Calculated properties

rhombohedral trinickel diselenide | DFT-r2SCAN | theoretical bandgap 0.00 eV
Mn₂PdN [C2/m], P incorporated on the N sublattice, 1 in 8 | HSE12s | total spin moment per cell 0.876 μ_B | maximum spin magnetic moment on a single atom 3.905 μ_B